First-principles data

Y2ScN3 [#164] was studied in G0W0@r2SCAN (with r2SCAN's spin-orbit coupling added), where its calculated least direct gap by G0W0 with spin-orbit coupling equals 1.68 eV and its calculated excess of the least direct gap over the band gap by G0W0 with spin-orbit coupling equals 0.61 eV.
Within G0W0@r2SCAN (with r2SCAN's spin-orbit coupling added), Sc2GeTe4 [#12] is found to have a calculated least direct gap by G0W0 with spin-orbit coupling of 1.54 eV and a calculated excess of the least direct gap over the band gap by G0W0 with spin-orbit coupling of 0.06 eV.